Q: What does PBEsol give for MnZr$_2$S$_4$ (space group #227) (AFM stacking of FM (001) layers)?
A: The density is 4.321 g/cm3 and the ⟨d$_{NN}$⟩ is 2.372 Å.

Task: estimate the WC result for Cu$_3$Fe$_2$Ge (space group #194).
Answer: electronic density of states near the Fermi level (within about 0.4 eV) 0.625 states/eV per atom, spin polarisation near the Fermi level -47.11 % and maximum local spin moment 2.548 μ_B

Task: estimate the r2SCAN result for ZnCa$_2$NSb (space group #11) (-0.5% (100) biaxial strain).
Answer: V/N 21.8 A^3/atom

Task: estimate the r2SCAN result for AgCoW$_2$ (space group #25) (external pressure of 4 GPa).
Answer: electronic density of states near the Fermi level (within about 0.2 eV) 0.759 states/eV per atom and Fermi velocity averaged over the Fermi surface 3.434 10⁵ m/s

Task: estimate the BEEF-vdW result for UNiSb2 (space group P4/nmm) (remark: not the ground state).
Answer: ΔE$_f$ -0.41 eV/atom

Q: What does LDA give for V3MoC4 (space group P4/mmm)?
A: The electronic density of states near the Fermi level (within about 0.2 eV) is 0.555 states/eV per atom.

Task: estimate the HSE06 result for V$_2$FeS$_4$ (space group #12) (remark: doubtful: the cell isn't fully relaxed).
Answer: maximum local spin moment 3.589 μ_B

Q: What does HSE06 give for Al$_3$AgMg$_4$ (space group #123)?
A: The electronic density of states near the Fermi level (within about 0.2 eV) is 0.293 states/eV per atom, the second-order elastic constant C$_{13}$ is 37.29 GPa, the second-order elastic constant C$_{33}$ is 104.4 GPa, the second-order elastic constant C$_{44}$ is 31.63 GPa, the Poisson's ratio (Voigt–Reuss–Hill average) is 0.290 and the polycrystalline longitudinal sound velocity is 5.526 km/s.

Task: estimate the r2SCAN result for Ru$_2$SrSe$_6$ (space group #162).
Answer: reflectivity R(λ = 589 nm) 43.40 %, optical constant n at 589 nm 3.666, k at 589 nm 2.034, optical constant n at 193 nm 1.617 and k at 193 nm 1.396

Task: estimate the PBEsol result for NiPt$_5$Si$_6$ (space group #12).
Answer: ΔE$_f$ -0.54 eV/atom

Q: What does PBEsol give for Al$_3$GaSbAs$_3$ (space group #156)?
A: The bulk modulus B$_0$ is 65 GPa.

Q: What does r2SCAN give for Ti$_4$C$_2$PSe (space group #187)?
A: The ΔE$_f$ is -1.21 eV/atom.